Simulation summary

[PET-OMat-S+D3(BJ) (machine-learned potential)] monoclinic ordered W0.5Mo0.5O2 (Cm): frequency of the lowest Γ-point optical mode (negative values denote imaginary frequencies) = 172.2 cm⁻¹
[MACE-MPA-0 (machine-learned potential)] triclinic ordered Na5InSe1.5S2.5 (P1): arithmetic mean of the Voigt and Reuss shear moduli = 10.12 GPa, VRH-averaged elastic modulus E = 26.45 GPa, frequency of the highest optical mode at Γ in the computed cell = 285.1 cm⁻¹, ΔE_mix vs. P21/m Na5InS4 and P21/m Na5InSe4 = -0.236 meV/atom, Poisson's ratio ν_H in the Hill approximation = 0.306, polycrystalline longitudinal elastic wave velocity v_l = 3.597 km s⁻¹
[rSCAN] (001)-oriented orthorhombic InCl surface (Cmcm), 9.0 Å slab: electron affinity χ = 3.30 eV
[LDA] trigonal GaIn2SeS3 (P3m1), two-dimensional (2D) nanosheet, 2 layers thick: electronic density of states near the Fermi level (within about 0.2 eV) = 0.418 states/eV per atom
[r2SCAN+D3(BJ)] (100)-oriented orthorhombic HgZnMgTe3 surface (Imm2), 11.2 Å slab: IP = 5.41 eV
[r2SCAN] (10-10)-oriented δ-SnAu surface, 18.8 Å slab: E_vac − E_F = 4.39 eV
[LDA] (001)-oriented orthorhombic Al2Ti surface (Cmcm), 9.4 Å slab (remark: doubtful: it includes the strain energy of another functional's geometry): surface energy per unit area = 1.94 J/m2
[HSE06] tetragonal HfSiO4 (I41/amd): computed smallest valence-to-conduction band gap at the same k-point = 7.571 eV